Computed values

single-layer WS$_{2}$ stacked on polar single-layer Ga$_{2}$S$_{3}$ with the α-In$_{2}$Se$_{3}$ structure, 2×2 on √3×√3 cells, rotated by 30°, the polar layer strained to fit, as the polar layer's dipole switches from away from WS2 to toward it / rev-vdW-DF2 with spin-orbit coupling (remark: not checked against measurements) / valence-band offset shift Δ[E$_{v}$(WS$_{2}$) − E$_{v}$(polar layer)] -1.280 eV / conduction-band offset shift Δ[E$_{c}$(WS$_{2}$) − E$_{c}$(polar layer)] -1.285 eV / change in the interlayer electrostatic potential offset (mean over WS$_{2}$ atoms minus mean over polar-layer atoms) 1.274 V
single-layer SnS$_{2}$ stacked on polar single-layer Ga$_{2}$S$_{3}$ with the α-In$_{2}$Se$_{3}$ structure, 1×1-on-1×1 interface, polar layer strained to the common lattice, its dipole toward SnS$_{2}$ relative to its dipole pointing away / HSE06 on r²SCAN+rVV10 geometries (remark: not checked against measurements) / valence-band offset shift Δ[E$_{v}$(SnS$_{2}$) − E$_{v}$(polar layer)] -1.601 eV / conduction-band offset shift Δ[E$_{c}$(SnS$_{2}$) − E$_{c}$(polar layer)] -1.729 eV / change in the interlayer electrostatic potential offset (mean over SnS$_{2}$ atoms minus mean over polar-layer atoms) 1.576 V